We ran SevenNet-0 (machine-learned potential) on PbTe3 in P4/mmm (on the lattice of SnTe3) (remark: without LO-TO splitting) and found that its highest-frequency Γ mode without LO–TO splitting is 93 1/cm.

When Sn2Ge5C in Cmm2 is calculated with r2SCAN, the mean atomic volume is 22 A^3/atom.